crystal; space group; case; functional; remark; result
Cs2Li2ZrS4; P42/mcm; -; r²SCAN; -; "shear modulus 12 GPa; Young's modulus 29 GPa"
trigonal Pm4O5Se; #164; -; HSE06; 4f levels left out; "theoretical least direct gap 3.61 eV; theoretical band gap with spin-orbit coupling 3.07 eV"
tetragonal CdBeGe2As4; #82; -; HSE06; -; magnetic moment 0.00 μB per atom
triclinic Al4Zn4Mg3Cu5LiSe16; #1; neutral Zn vacancy, Zn-rich regime; r²SCAN; -; formation energy 0.74 eV
orthorhombic Ir2Co; #71; (013) facet; r²SCAN; -; surface energy 2.29 J/m²
GaCsS2-mC16; -; -; evGW0; -; theoretical band gap 5.38 eV
rhombohedral Ge2O3; #148; -; HSE06; -; theoretical band gap 4.16 eV
orthorhombic Ti6Si8TeS; #44; -; r²SCAN; -; formation energy -0.70 eV per atom
orthorhombic ReW3C4; #25; -; r²SCAN; -; volume 10.3 Å³ per atom
TaV2O6; P42/mnm; element: O; r2SCAN+U; -; energy of a vacancy of O in a face 2.97 eV
tetragonal BeB2O4; #82; (110) facet; r²SCAN; -; surface energy 1.39 J/m²
hexagonal RhFe3NbZr; #187; -; r²SCAN; -; "largest atomic moment 2.70 μB; magnetisation 0.02 T; size of the spin polarisation at Fermi level 5 %; lead of parallel spins over the best other order -52.7 meV per magnetic atom"
orthorhombic GaBeZnCuS4; #17; -; r2SCAN+rVV10; -; magnetic moment 0.00 μB per atom
Ca3CdO4; I4/mmm; -; the study of doping limits (r2SCAN, against HSE06's band edges); -; "p-type doping limit above the valence-band top -0.18 eV; n-type doping limit below the conduction-band bottom 0.24 eV"
orthorhombic La2O3; #60; (100) facet; r²SCAN; -; adsorption energy of whole H2 in r2SCAN -0.14 eV
monoclinic ScCu2NaSi2Se6; #5; -; r2SCAN+rVV10; -; volume 23.7 Å³ per atom